We ran GGA-PBEsol on W impurity in the Σ27 (115)/[1-10] symmetrical tilt grain boundary of fcc Cu (area per solute atom of 1.00 nm²) (remark: the same calculation in r2SCAN missed its lab check) and found that its E_seg,min (from a bulk Cu substitutional site, negative if bound) is -0.42 eV.